First-principles data

trigonal BiKGeTe3 [P3m1] by r²SCAN+rVV10 shifted to the HSE06 gap => n(0) 4.02, ion-clamped dielectric constant 16.2, refractive index at a wavelength of 589 nm 6.20, birefringence Δn at long wavelengths 0.474, birefringence (λ = 589 nm) 1.886, energy at which direct absorption first reaches 1 per micrometre 1.66 eV